Simulation summary

compound & case & functional & remark & result \\
\hline
SiCl₃CH₂CHCH₂* → CH₂CHCH₂* + SiCl₃* on Si-terminated CoSi₂(111) & - & optB88-vdW//rev-vdW-DF2 & not checked against measurements & reaction energy with each species adsorbed separately -0.61 eV \\
indium zinc oxide (amorphous, 1 In per 1 Zn) & O atom (bonded to 1 In and 3 Zn at 1.92 to 2.16 Å), sample 1, generated by quenching, no defect introduced & HSE06 on r2SCAN geometries & such values missed their lab check; a learned potential made the glass & ¹⁷O quadrupolar coupling constant C_Q 2.51 MHz \\